HSE run on FrLiZnPo2 [I-4m2, #119], (100)-oriented surface, 4.6 Å slab finished: calculated E_gap = 1.97 eV
r²SCAN run on Ti4Mo3 intermetallic [Cm, #8], (010)-oriented surface, 6.3 Å slab finished: calculated E_gap = 0.00 eV
HSE run on MgRu2Sn2 intermetallic [P4/mbm, #127], (100)-oriented surface, 7.4 Å slab finished: calculated E_gap = 0.00 eV
HISS run on Ge2STe [P2_1/m, #11], (010)-oriented surface, 4.0 Å slab finished: calculated E_gap = 1.13 eV
HSE run on Fe2PtPd intermetallic [P4/mmm, #123] finished: calculated E_gap = 0.00 eV
HSE run on RbIn4I5 (rubidium indium iodide) [I4/m, #87], (100)-oriented surface, 10.9 Å slab finished: calculated E_gap = 2.78 eV
HISS run on RbHgTlCl6 [P312], (11-20) surface, 3.4 Å film finished: calculated E_gap = 4.72 eV
HSE run on ZrTi2PdNi3P4 [Pm] finished: calculated E_gap = 0.00 eV